Simulation summary

## Cr2InCl6 (space group P-31m), (11-20) surface, 6.2 Å film
r²SCAN results
largest local spin magnetic moment μ_spin: 3.168 μ_B

## Cu₃O₂F₂ (010) (space group P2₁/c, monoclinic), 9.0 Å film
r²SCAN results
remark: doubtful: two programs disagree under PBEsol
largest local spin magnetic moment μ_spin: 0.699 μ_B

## KMgH9C2O10 (space group P-1), neutral H interstitial, 46-atom cell
GGA-PBEsol results
remark: doubtful
largest local spin magnetic moment μ_spin: 0.654 μ_B

## BaSr₂Fe₂Si₄O₁₄ (space group C2, monoclinic)
r²SCAN results
largest local spin magnetic moment μ_spin: 4.157 μ_B

## rubidium manganese chloride Rb₂MnCl₄ (space group I4/mmm, tetragonal)
GGA-PBEsol results
largest local spin magnetic moment μ_spin: 4.328 μ_B
lab value: ordered moment = 4.4 μB (tetragonal, for Mn, 4.2 K)

## CuMoO₄-III
r2SCAN+D3(BJ)-ATM results
remark: not the ground state
largest local spin magnetic moment μ_spin: 0.686 μ_B

## Ti4MnAu3 (space group P4/mmm)
r²SCAN results
remark: doubtful
largest local spin magnetic moment μ_spin: 0.887 μ_B

## barium lanthanum iron oxide BaLaFeO₄ (space group I4mm, tetragonal), (100) surface, 9.4 Å film
HSE results
largest local spin magnetic moment μ_spin: 4.098 μ_B